{"formula": "monoclinic HfO2", "sg": "P21/c", "case": "interstitial Rh, charge 0, spin 1/2, about C1 symmetry, nucleus: O with 3 Hf at 2.09 to 2.15 Å and 1 Rh at 2.17 Å, 2.17 Å from the atom with the most spin", "xc": "hybrid DFT (HSE06)", "remark": "this charge is never the stable one", "principal ¹⁷O hyperfine value (smallest in size) [MHz]": -23.1, "principal ¹⁷O hyperfine value (middle in size) [MHz]": -23.3, "principal ¹⁷O hyperfine value (largest in size) [MHz]": -50.1, "core-polarization part of the isotropic ¹⁷O hyperfine coupling [MHz]": 6.59}
{"formula": "alpha-alumina", "sg": "R-3c, no. 167", "case": "Pt at an interstitial site, charge -1, spin 1/2, about C1 symmetry, nucleus: O with 3 Al at 1.81 to 1.94 Å and 1 Pt at 2.23 Å, 2.23 Å from the atom with the most spin", "xc": "hybrid DFT (HSE06)", "remark": "this charge is never the stable one", "principal ¹⁷O hyperfine value (smallest in size) [MHz]": -79.1, "principal ¹⁷O hyperfine value (middle in size) [MHz]": -79.7, "principal ¹⁷O hyperfine value (largest in size) [MHz]": -152, "core-polarization part of the isotropic ¹⁷O hyperfine coupling [MHz]": 19.4}
{"formula": "monoclinic zirconia", "case": "Zr-site Pd, charge +2, spin 1, about C1 symmetry, nucleus: O with 1 Pd at 1.99 Å and 2 Zr at 2.33 to 2.45 Å, with the most spin", "xc": "hybrid DFT (HSE06)", "remark": "a lower, rearranged state exists", "principal ¹⁷O hyperfine value (smallest in size) [MHz]": 28.9, "principal ¹⁷O hyperfine value (middle in size) [MHz]": 32.7, "principal ¹⁷O hyperfine value (largest in size) [MHz]": -155, "core-polarization part of the isotropic ¹⁷O hyperfine coupling [MHz]": 58.0}